1. Nb7W5 in Cmmm: DFT-r2SCAN density of states within about 0.4 eV of the Fermi level 0.825 states/eV per atom
2. Li2GeTe3 in Cm, Cm order: HSE12 theoretical band gap 0.95 eV